HSEsol gives tetragonal intermetallic Mg3La4Ag (P4/mmm, #123) a near-Fermi-level density of states (DOS, window half-width ≈ 0.4 eV) of 0.812 states/eV per atom.
OFR2 predicts that monoclinic FeCo2NiB4 (iron cobalt nickel boride) (Pm, #6) has a near-Fermi-level density of states (DOS, window half-width ≈ 0.4 eV) of 0.383 states/eV per atom.
r2SCAN meta-GGA predicts that a Nb_Ni center in L12 Ni3Fe (1 in 24) has a near-Fermi-level density of states (DOS, window half-width ≈ 0.4 eV) of 0.648 states/eV per atom, a spin polarisation near the Fermi level of -56.94 %, a net spin magnetic moment per cell of 39.67 μB and a maximum spin magnetic moment on a single atom of 3.197 μB.
DFT (PBEsol) predicts that tetragonal La3Ta2N6 (lanthanum tantalum nitride) (I4/mmm, #139) has a near-Fermi-level density of states (DOS, window half-width ≈ 0.4 eV) of 0.205 states/eV per atom.